First-principles data

Formula & Space group & Case & Functional & Remark & Result \\
\hline
PuNi3 & Pm-3m & - & DFT (PBEsol) & doubtful & magnetic moment per atom 1.08 μ_B/atom \\
PdAu5Ni4 & Cmmm & - & PET-OMat-S (machine-learned potential) & - & atomic volume 14.8 A^3/atom \\
Mn4FeRu3Ni4In4 & P-43m & - & BEEF-vdW & - & magnetic moment per atom 1.08 μ_B/atom \\
1T-tantalum disulfide & - & uniaxially strained by -2.25% along [11-20], zero transverse strain & DFT (PBEsol) & - & N(E) within ~0.2 eV of EF 0.479 states/eV per atom; mean Fermi speed 5.480 10⁵ m/s \\
V8W & I4/mmm & - & PET-OMAD-S (machine-learned potential) & - & frequency of the lowest Γ-point optical mode (negative values denote imaginary frequencies) 120.7 cm-1 \\
Ti2MoTe6 & P-6m2 & - & r2SCAN+rVV10 & - & formation energy -0.56 eV/atom \\
SnGe3 & I-42d & - & TM & - & N(E) within ~0.2 eV of EF 0.014 states/eV per atom \\
Ti3NbN2 & Imma & - & DFT (PBEsol) & - & atomic volume 12.4 A^3/atom \\
RuPd3Pt2Si3 & Amm2 & - & DFT (PBEsol) & - & atomic volume 14.1 A^3/atom \\
NiAl4 & I4/m & - & DFT-LDA & - & N(E) within ~0.2 eV of EF 0.405 states/eV per atom \\
ZrTi2PdSi4 & Pm & (010) in-plane biaxial strain of +1.6% & DFT (r2SCAN) & - & longest Ti–neighbour distance in the first coordination sphere 3.042 angstrom; lattice strain perpendicular to the (010) planes -1.339 % \\
MgHg7S4Se4 & P3m1 & (11-20) in-plane biaxial strain of +1.2% & DFT (r2SCAN) & - & lattice strain perpendicular to the (11-20) planes -1.388 % \\